SrRu(BO3)2 (R-3) by DFT (r2SCAN) -> shear modulus 46.2 GPa, Young's modulus 123 GPa, Poisson ratio 0.33, density 4.43 g/cm³, hydrostatic bulk modulus 114 GPa, universal anisotropy index 2.4
TaMnRuPt (Pmmm) by DFT (r2SCAN) -> log moment slope with log volume 0.83, hydrostatic bulk modulus 225 GPa
AuIn2Te4 (P3m1) by r2SCAN+rVV10 -> band centre from the Fermi level (filled shells, Te 5s) -11.32 eV, electrons per atom (filled shells, Te 5p) 4.3, band centre from the Fermi level (filled shells, Te 5p) -2.80 eV
K4Fe3F12 (C2/m) by r2SCAN+U -> density 3.44 g/cm³
Rb3TlO2 (Pmmn) by r2SCAN+rVV10 -> bulk over shear modulus 1.95, longitudinal sound speed 2.48 km/s, transverse sound speed 1.37 km/s, mean sound speed 1.53 km/s, Debye temperature 152 K, minimum lattice thermal conductivity 0.32 W/(m K)
RaCo2F6 (P-31m) by r2SCAN+U shifted to the HSE06 gap -> refractive index at 589 nm (across c) 1.51, refractive index at 589 nm (along c) 1.50
Rh5Ga2Ge (Pbam) by DFT (r2SCAN) -> calculated band gap 0.00 eV
Ca6PuO8 (Fm-3m) by r2SCAN shifted to the HSE06 gap -> onset of direct absorption at 10 per μm 6.73 eV, direct absorption at 589 nm 0.00 per μm, efficiency of an ideal solar cell 0.5 μm thick by direct absorption 0.0 %
Ti4PdAl (P4/mmm) by DFT (r2SCAN) -> interband ε2 (3 eV) 12, interband ε2 (5 eV) 6.6
ZrV2B6 (P6/mmm) by DFT (r2SCAN) -> mean Bader charge (Zr) 1.68 e, mean Bader charge (V) 1.29 e, mean Bader charge (B) -0.71 e
Sr3Th2UN6 (C2/m) by DFT (r2SCAN) -> formation energy -1.50 eV/atom
Ba2RhCuN (P4/mmm) by r2SCAN+rVV10 -> nearest neighbours (Rh–N) 1.89 Å, nearest neighbours (Ba–N) 2.83 Å, nearest neighbours (Ba–Cu) 3.40 Å